r2SCAN meta-GGA predicts that Sc_Si at the C-core 90° Shockley partial in the basal plane of hexagonal SiC (P63mc, #186) (4H polytype, Burgers vector 1/3⟨1-100⟩, line along ⟨11-20⟩, glide plane (0001), core structure: glide set, with the double-period reconstruction, one defect per 12.3 Å of line) has a distance between scandium and its closest atom in the bulk, charge -1 of 2.11 angstrom and a Löwdin partial charge of Sc in the bulk for the -1 charge state of 1.06 e.